DFT results

formula; symmetry; theory; BSE-calculated cross-section σ at the first peak of the sulfur K-edge NEXAFS spectrum [Mb]
ordered Cd0.25Zn0.75S; P-43m, No. 215; the Bethe-Salpeter equation for an X-ray absorption spectrum (on r2SCAN's bands); 0.32